DFT results

When SnGeSi₄N₈ (Pm) is calculated with DFT (PBE), the average volume per atom is 11.9 Å3/atom.

We ran WC on layered alpha-lithium aluminium oxide (-0.5% isotropic strain within the (0001) plane) and found that its computed minimum direct band gap is 6.595 eV.

When diamond (carbon) (under biaxial strain of +3.6% in the (001) plane, other dimensions fixed) is calculated with LCBOP (force field), the lowest optical-branch frequency at the BZ center (negative for an imaginary mode) is 781.9 cm⁻¹.

When a sheet of Ge2BiSb3Te8 (+2.25% biaxial strain in its plane) is calculated with MACE-MPA-0 (machine-learned potential), the strain energy E_s is 5.941 meV per atom and the avg. in-plane σ_2D (tension > 0) is 1.754 N/m.

We ran MACE-MPA-0 (machine-learned potential) on MnNi₂Cu (Cmmm) (remark: not the ground state) and found that its average volume per atom is 11.9 Å3/atom.

When Au2O3 (Fdd2) (at 6 GPa) is calculated with DFT (PBE), the computed E_g is 1.04 eV.

When Cd2SnMgO4 (Pmm2) is calculated with DFT (PBE), the a-axis lattice constant is 3.578 angstrom, the b is 7.468 angstrom, the cell length c is 4.911 angstrom, the D_calc is 5.464 g cm⁻³, the mean distance to the closest neighbouring atom is 2.091 angstrom and the minimum distance from Sn to its nearest neighbors is 2.187 angstrom.

When zinc tin trioxide (Pnma) is calculated with MACE-MPA-0 (machine-learned potential), the structural energy difference relative to the R32 form is 19.78 meV per atom.

We ran r2SCAN+SOC on copper antimony diselenide (R3̄m) and found that its electronic density of states near the Fermi level (within about 0.2 eV) is 0.180 states/eV per atom and its mean carrier speed at the Fermi energy is 5.358 10⁵ m/s.

When SbNb₂AsO₁₀ (Pm) (under biaxial strain of +3.6% in the (001) plane, other dimensions fixed) is calculated with DFT (PBE), the computed E_g is 0.00 eV.

When MgCo₄Ni₂Si₆ (Cmmm) is calculated with DFT (PBE), the average volume per atom is 12.0 Å3/atom.

When TiMoS₃Se (P3m1) (+0.75% isotropic strain within the (0001) plane) is calculated with GFN1-xTB (tight binding) (remark: doubtful: it relaxed to a cell whose proportions differ from the given one's by over 8%), the electronic density of states near the Fermi level (within about 0.4 eV) is 0.510 states/eV per atom, the strain energy E_s is 1.095 meV per atom and the average in-plane stress (σ_xx + σ_yy)/2 (tensile > 0) is 1.211 GPa.

We ran r2SCAN meta-GGA on Ni2Al (P-3m1) (+4.5% uniaxial strain along [11-20], other dimensions held) and found that its mean distance to the closest neighbouring atom is 2.410 angstrom, its minimum distance from Ni to its nearest neighbors is 2.387 angstrom and its longest Ni bond length in the first coordination shell is 2.998 angstrom.

When FePdB₂ (Pmc2₁) (at the lattice parameters of FeCoB₂) is calculated with DFT-LDA (remark: doubtful), the electronic density of states near the Fermi level (within about 0.2 eV) is 0.137 states/eV per atom.

When Rb₂LiBiCl₆ (P4/mmm) is calculated with HSE06@PBE, the computed E_g is 2.18 eV.

When GeSiN2O (P21) is calculated with GW (G₀W₀@PBEsol), the computed minimum direct band gap is 5.834 eV.